Simulation summary

## amorphous HfO2 with 6.7 OH per nm², benzenethiol adsorbed, 1.19 nm² cell, gas at 10 Pa
transition-state theory on rev-vdW-DF2//r2SCAN+rVV10 results
remark: not checked against measurements; one patch of a glass that a learned potential made
lg θ_eq for molecular adsorption at 250 °C, with no reactions considered: -5.7

## bare Si(100), with buckled dimers (p(2×2)) versus methylated amorphous SiO2 (a model of SiOCH), with 2.8 Si-CH3 and 1.4 OH per nm², initial uptake of methylsilane with no inhibitor, under 10 Pa of precursor
transition-state theory on r2SCAN+rVV10 (no better than guessing on published processes) results
remark: this method missed its lab check on sticking probabilities; first steps on ideal surfaces, not a film's selectivity; one patch of a glass that a learned potential made; the slab may have a lower form; this approach missed its lab check on selectivity; uptake on bare Si may be too low
log₁₀ of the uptake rate on bare Si relative to that on SiOCH (T = 400 °C): 11.1
log₁₀ of the uptake rate on bare Si relative to that on SiOCH (T = 500 °C): 9.6

## slab of hexagonal wurtzite AlN(0001) in contact on both sides with the (0001) surface of short-circuited ruthenium electrodes, 12 cation planes thick, hcp Ru strained to fit the film, abrupt single-domain model
TASK on r2SCAN+rVV10 geometries results
remark: the same calculation in HSE06 missed its lab check; sensitive to the k-mesh
electron injection barrier at the electrode from which the polarization points away: 3.88 eV
E_C − E_F at the interface that the polarisation points towards: 4.03 eV
E_F − E_V at the interface that the polarisation points away from: 2.13 eV
p-type SBH (polarization into the interface): 1.99 eV

## W(001)/Hf0.5Zr0.5O2/W(001) heterostructure with Hf0.5Zr0.5O2 in the orthorhombic phase, O atom (bonded to 1 Hf at 1.94 Å and 1 Zr at 2.11 Å with an angle of 152°; 4.1 Å into the orthorhombic Hf0.5Zr0.5O2 from the electrode's outer plane that the polarization points away from) in a stack
LAK ΔSCF on r2SCAN geometries results
remark: atoms' shifts narrowly missed their lab check; one small model of the interface; the oxide's binding energies are probably too high
Fermi-level-referenced O 1s binding energy (calibrated with one measured line): 529.80 eV